Simulation summary

Within r²SCAN+D3(BJ), Br$_{2}$La$_{2}$Sb (space group #164) is found to have a volume of 34.7 Å³ per atom.
Within DFT (r2SCAN), CoCu$_{6}$Pt (space group #187) (on the lattice of CoPtNi6) is found to have a calculated band gap of 0.00 eV.